Simulation summary

[scalar-relativistic ωB97M-V] isolated neutral Co–Y atom pair, lowest electronic state found, relative to the separate atoms (remark: not checked against measurements): interaction energy (2 Å apart) = -0.584 eV
[optB88-vdW//rev-vdW-DF2] an adlayer of NH3 on Si-terminated CoSi2(111), 1.12 nm² cell (remark: not checked against measurements): mean adsorption energy per adsorbate (negative if bound) (0.9 per nm²) = -0.84 eV, mean adsorption energy per adsorbate (negative if bound) (3.6 per nm²) = -0.49 eV
[PBE0-D3(BJ)//ωB97X-D3(BJ)] gaseous Co(NO), name: nitrosylcobalt (remark: not checked against measurements; not a one-electron transition, so may not be a spectrum's first strong band): anion vertical detachment energy = 1.45 eV
[HSE06-D3(BJ)//r2SCAN+rVV10 with a CCSD(T) cluster correction] H-covered Si(001)-2×1, reaction H* + H* → H2(g) (recombinative desorption) at the two atoms of one dimer (Si-H and Si-H), 2.36 nm² cell (remark: not checked against measurements): reaction energy (to the separated products) = 2.19 eV, reaction energy (to the adsorbed products, before desorption) = 2.15 eV, desorption energy of the gaseous product = 0.04 eV
[transition-state theory on r2SCAN+rVV10] a-HfO2 slab with 6.7 surface OH per nm², reaction O-H* + Ru(tmm)(CO)3 → O-Ru(CO)3(tmm·H)* (Ru(tmm)(CO)3 = tricarbonyl(trimethylenemethane)ruthenium) at a full inhibitor layer of butylphosphonic acid (bound by BuPO3H2 + OH* → PC4H10O3* + H2O; 3.3 per nm²), less one molecule per cell,, 1.19 nm² cell, gas at 10 Pa (remark: not checked against measurements; a product has no bond to the surface, and might desorb; from a constrained structure, not a true saddle; one patch of a glass that a learned potential made; the product can fall back, so it assumes a further step that takes 1 s; the true top may be higher; with estimated vibrations): log10 of the net rate per site in s⁻¹, ignoring competing reactions (150 °C) = -9.9, log10 of the net rate per site in s⁻¹, ignoring competing reactions (250 °C) = -10.8, log10 of the net rate per site in s⁻¹, ignoring competing reactions (350 °C) = -11.4
[r2SCAN+rVV10] Cu_4 on clean α-Al2O3(0001), lowest form found, unreacted with the surface (remark: this method missed its lab check; the flat form isn't level): binding energy per atom against isolated adatoms (positive if bound) = 1.24 eV, energy to detach one atom as an isolated adatom = 1.85 eV, energy per atom relative to the bulk metal = 1.49 eV, binding energy per atom against free atoms (positive if bound) = 2.64 eV, energy to split into adsorbed clusters of 2 and 2 atoms = 1.10 eV
[B3LYP-D4/C-PCM] intermediate in the aqueous cleavage of the Ga-N bond of Ga(OH)2(H2O)-NHGa(OH)2(H2O) (a cluster model of GaN) by HO2⁻ (keeping its O-O bond), 3 further explicit waters, etchant at 1 mol/L, a path on which the metal first binds the new group; at this point: with the bond whole and a new group other than water on the metal: Ga-N distance (bond to the leaving group) = 1.953 Å
[RPBE//rev-vdW-DF2] ScI on the Al-precovered (13.8 atoms nm⁻²), Al/Sc-terminated Al3Sc(111) surface, 1.16 nm² cell (remark: the same calculation in rev-vdW-DF2 missed its lab check on clean surfaces): formation energy (against Sc(s), HI(g) and H2(g)) = -1.64 eV, change in adsorption energy from the clean surface (positive if weaker) = 0.34 eV
[HSE06] N on O's site in amorphous In-Zn oxide (In:Zn = 5:1), at an O site originally bonded to Zn at 1.93 Å, In at 2.10 Å, In at 2.14 Å (remark: a learned potential made the glass; not checked against measurements, and a related check on crystals missed; a single hole may be bound too weakly; one site in one model): transition level below conduction band (+1/0) = -0.28 eV, transition level below conduction band (0/-1) = -0.05 eV, transition level above valence band (+1/0) = 2.19 eV, transition level above valence band (0/-1) = 1.96 eV
[r2SCAN-D4/SMD//B3LYP-D4 with no outer waters] aqueous conversion of [TiF(H2O)5]³⁺ (octahedral, singlet) to [TiF(H2O)7]³⁺ (dodecahedral, singlet), balanced by liquid water (remark: not checked against measurements): standard Gibbs energy change at 25 °C = 12.9 kJ/mol
[ωB97M-V//ωB97X-D3(BJ)] gas-phase WH2F4 fragmenting into WH2F3 and atomic fluorine (remark: not checked against measurements): bond dissociation energy at 0 K = 4.78 eV
[optB88-vdW//rev-vdW-DF2] adsorbed HCN on Al/Rh-terminated RhAl(110) (remark: the same calculation in rev-vdW-DF2 missed its lab check on binding energies): harmonic free energy of adsorption at 10 Pa (200 °C) = 0.01 eV, harmonic free energy of adsorption at 10 Pa (300 °C) = 0.27 eV, harmonic free energy of adsorption at 10 Pa (400 °C) = 0.51 eV